Simulation summary

| Crystal | System | Method | Remark | ⁶⁷Zn quadrupolar coupling constant CQ [MHz] |
|---|---|---|---|---|
| B4 ZnO | N-Zn pair (N_{O}–Znᵢ), charge +2, spin 1/2, about C1 symmetry, nucleus: Zn with 3 O at 1.85 to 2.20 Å, 1 N at 1.97 Å and 2 Zn at 2.48 to 2.67 Å, 1.97 Å from the atom with the most spin | r²SCAN on HSE06 geometries | the sign means little, as η is near 1 | 36.8 |